First-principles data

At the r2SCAN+U level, Co2Ge3SbO12 (P2_1) shows a crystal density of 6.40 g/cc and an energy above the convex hull of competing phases of 95 meV per atom.
At the r2SCAN+rVV10 level, the (101) facet of Be3Cd2Se4S (P2_1) shows an ionisation energy of 6.38 eV.
At the HSE06 level, UCe2CaO8 (I4/mmm) shows a calculated min. direct gap of 3.42 eV, a crystal density of 7.52 g/cc and an energy above the convex hull of competing phases of 59 meV per atom.
According to r2SCAN, LiCd2GaO4 (Pc) has a total magnetic moment per atom of 0.00 μB/atom.